{"compound": "Sn on Ga's site with added F near the interface of amorphous SiO2 on amorphous InGaZnO4 (model 2)", "system": "2.5 Å into the amorphous InGaZnO4 from interface 1", "method": "r²SCAN", "remark": "one site in one model; includes a wider rearrangement of the stack; not checked against measurements", "binding energy (positive if bound) relative to interstitial F 7.0 Å into the amorphous InGaZnO4 (Fermi level at the VBM of amorphous InGaZnO4) [eV]": 0.17}